## Zr3Pt2AuAl3 (P-62m)
PET-MAD-S 1.6 (machine-learned potential) results
remark: doubtful: it relaxed to a cell whose proportions differ from the given one's by over 8%
lowest optical phonon at the zone centre (negative if imaginary): 91.39 cm⁻¹

## Sc3NiC4 (Immm)
r²SCAN results
volume: 11.1 Å³/atom

## ordered ZnS0.5Se0.25Te0.25 (P3m1), v_S^× center (site 1 of 2), 32-atom supercell
M06-2X results
theoretical gap between filled and empty levels: 3.042 eV

## RuIr6Ni (P4/mmm), Ir_Ni^× center, 32-atom supercell
r²SCAN results
density of states within about 0.4 eV of the Fermi level: 0.948 states/eV per atom

## Ge11Si (P31m), v_Ge^× center (site 2 of 5), 72-atom supercell, Ge-rich conditions
r²SCAN results
formation energy: 2.67 eV

## LuPd2Si2 (I4/mmm), Au_Pd center, 1 out of 10
r²SCAN results
lattice constant a: 4.085 Å
lattice constant c: 9.975 Å
mean distance from the doped site to its 4 nearest neighbours: 2.509 Å
change in volume per atom: 0.738 %

## Pd6NiAg2Sn3 (C2/m)
PBEsol results
density: 11.12 g/cm³
mean distance to the nearest neighbour: 2.747 Å
lattice constant a: 9.624 Å
lattice constant b: 5.721 Å
lattice constant c: 6.888 Å
β of the conventional cell: 92.36 °

## Hf3WC4 (C2/m), (010) surface, 8.0 Å film
HISS results
theoretical band gap: 0.00 eV

## Ba4Ru3O10 (Cmce)
PBEsol results
remark: doubtful
shear modulus (Hill average): 44.91 GPa
Young's modulus (Hill average): 119.0 GPa
Poisson's ratio (Hill average): 0.325

## Ru4RhAl5 (P4/m), (101) surface, 10.8 Å film
HISS results
density of states within about 0.2 eV of the Fermi level: 0.298 states/eV per atom

## ordered In0.5Al0.5P0.625Sb0.375 (Pm), Ge_P center (site 4 of 5), 1 out of 10
r²SCAN results
theoretical widest gap near the Fermi level: 0.451 eV
theoretical gap between filled and empty levels: 0.000 eV

## YRu2CP(100) surface (Cmcm), slab thickness = 3.7 Å
HSE06 results
work function: 4.27 eV